| formula | case | functional | remark | transition-state energy (relative to the separated reactants) [eV] | activation barrier (from the adsorbed state) [eV] | shift of the transition-state energy by the inhibitor (inhibited less uninhibited surface, each at its best site) [eV] | reaction energy (from the separated reactants to the adsorbed products) [eV] |
|---|---|---|---|---|---|---|---|
| clean Ru(0001) | reaction Hf(NMe2)4 → C8H23HfN4* + H* (by C-H scission; Hf(NMe2)4 = tetrakis(dimethylamido)hafnium) at a full inhibitor layer of benzenethiol (bound by PhSH → C6H5S* + ½ H2; 1.9 per nm²), simulation cell cross-section 1.57 nm² | rev-vdW-DF2//r2SCAN+rVV10 | not checked against measurements; the inhibitors move aside, over an unknown barrier | 0.04 | 0.76 | 2.87 | -0.24 |